NaGeBiTe<sub>3</sub> in P3m1, -1% uniaxial strain along [0001] / PBEsol / CBM effective mass 0.16 m_0
CsK2AsO4 in I-42m / LDA / CBM effective mass 0.42 m_0
NiPtO<sub>4</sub> (nickel platinum oxide) in P-3m1 / r2SCAN+rVV10 / CBM effective mass 1.23 m_0
CuCdAlTe3 in Cm / MVS / CBM effective mass 0.34 m_0
LiLuF<sub>4</sub> (lithium lutetium fluoride) in P2/c / PBEsol / CBM effective mass 0.66 m_0
Ruddlesden-Popper Sr<sub>2</sub>SnO<sub>4</sub> in I4/mmm, at 3 GPa / LAK / CBM effective mass 0.37 m_0
Ba<sub>2</sub>InGaO<sub>5</sub> (barium indium gallium oxide) in Cm / SG4 / CBM effective mass 0.32 m_0
chalcopyrite MgGeAs<sub>2</sub>, +1.2% biaxial strain in the (100) plane / LDA / CBM effective mass 0.05 m_0